## 180° domain wall on the (11-20) plane in wurtzite ZnO, (11-20) armchair IDB, ε_xx = ε_yy = +1% with z ∥ c
r²SCAN+rVV10 results
⟨d(Zn)⟩ in the domain interior: 1.974 angstrom
avg. Zn bond length, DW region: 1.973 angstrom
mean bond length about Zn atoms at the energy maximum along the wall-migration path: 1.988 angstrom

## the 180° domain wall on (10-10) in wurtzite ZnS, the zigzag inversion boundary IDB*, at +2% biaxial strain across the polar axis
r²SCAN+rVV10 results
⟨d(Zn)⟩ in the domain interior: 2.348 angstrom
avg. Zn bond length, DW region: 2.347 angstrom
mean bond length about Zn atoms at the energy maximum along the wall-migration path: 2.332 angstrom

## the 180° domain wall on (10-10) in wurtzite Zn0.750Cd0.250O, the zigzag inversion boundary IDB*, one random arrangement of 216 sites
r²SCAN+rVV10 results
⟨d(Zn)⟩ in the domain interior: 1.974 angstrom
⟨d(Cd)⟩ in the domain interior: 2.174 angstrom
avg. Zn bond length, DW region: 1.972 angstrom
avg. Cd bond length, DW region: 2.182 angstrom

## the 180° domain wall on (21-30) in wurtzite ZnSe, an IDB* with a kink every 2½ cells, whose step moves those kinks
r²SCAN+rVV10 results
⟨d(Zn)⟩ in the domain interior: 2.444 angstrom
avg. Zn bond length, DW region: 2.442 angstrom
mean bond length about Zn atoms at the energy maximum along the wall-migration path: 2.437 angstrom